Calculated properties

Ni<sub>2</sub>Cu (P-3m1, no. 164); r2SCAN meta-GGA; 3d orbital population per Ni atom (occupied states): 8.8; normalized first moment of the occupied Ni 3d projected density of states about E<sub>F</sub>: -2.15 eV; 3d orbital population per Cu atom (occupied states): 9.8; normalized first moment of the occupied Cu 3d projected density of states about E<sub>F</sub>: -3.06 eV
SrIr<sub>6</sub>In<sub>12</sub> (R-3m, no. 166); r2SCAN meta-GGA; 5d orbital population per Ir atom (occupied states): 8.2; normalized first moment of the occupied Ir 5d projected density of states about E<sub>F</sub>: -2.23 eV; 5s orbital population per In atom (occupied states): 1.1; normalized first moment of the occupied In 5s projected density of states about E<sub>F</sub>: -5.84 eV; 5p orbital population per In atom (occupied states): 2.0; normalized first moment of the occupied In 5p projected density of states about E<sub>F</sub>: -3.48 eV